DD-r²SCAN + one-dimensional multiphonon theory with HSE06 coupling gives the V_{Si}–H_{i} pair in 4H-SiC (at a cubic (k) Si lattice site, total spin moment 1 μB in the -2 charge state and 0 μB in the -3 charge state) (remark: such values missed their lab check badly, and real capture can be far faster) an electron trapping cross-section at 300 K, direct multiphonon mechanism, trap charge -2 before capture of 9.1e-20 cm².